At the r²SCAN level, nickel(111) surface in Fm-3m (no spin) shows a surface formation energy of 2.30 J/m^2. Measurements on Ni (Fm-3m) find a mean surface energy of 2.28 J/m². According to r²SCAN+U+rVV10, MgMo2O4(311) surface in Fd-3m (remark: may be polar) has a surface formation energy of 2.00 J/m^2. According to r²SCAN, CaNiAl4(021) surface in Cmcm (no spin) has a surface formation energy of 1.29 J/m^2. At the r²SCAN level, the (012) surface of Mn2Al13 in P-1 shows a surface formation energy of 1.11 J/m^2. According to r²SCAN, the (310) surface of Ta2B in I4/m has a surface formation energy of 3.40 J/m^2. At the r²SCAN+U level, the (100) surface of Fe7Sc(PO4)8 in P1 shows a surface formation energy of 0.56 J/m^2. According to r²SCAN+rVV10, the (0001) surface of Ni2V4O9 in P-3c1 has a surface formation energy of 1.24 J/m^2. According to r²SCAN+rVV10, the (31-1) surface of CuCd2InSe4 in Cm has a surface formation energy of 0.53 J/m^2. At the r²SCAN level, Zr4PdGa(112) surface in P4/mcc shows a surface formation energy of 1.81 J/m^2. At the r²SCAN level, Hf2NiAl3(02-21) surface in R-3m shows a surface formation energy of 1.96 J/m^2. According to RPBE, Ni2CuB(10-1) surface in C2/m (no spin) has a surface formation energy of 1.67 J/m^2. According to r²SCAN, BaMg17Zn18Se18S18(11-20) surface in P3m1 (remark: perhaps lowered by a distortion) has a surface formation energy of 0.47 J/m^2. According to r²SCAN, the (0001) surface of Nb6Cu7 in R-3m has a surface formation energy of 2.10 J/m^2. At the r²SCAN level, the (100) surface of Mg4ZnSe5 in P21 shows a surface formation energy of 0.47 J/m^2. According to r²SCAN, the (100) surface of orthorhombic CaVO3 in Pnma has a surface formation energy of 1.05 J/m^2. According to r²SCAN+rVV10, the (114) surface of CaPd2P2 in I4/mmm has a surface formation energy of 1.21 J/m^2.